DFT results

beta-Si<sub>3</sub>N<sub>4</sub>, pair made of an oxygen interstitial and a hydrogen interstitial, charge +1, C1 symmetry, atom: the defect's O, with 1 H and 1 N as neighbours by DFT-r2SCAN -> H-O-N angle 104 degrees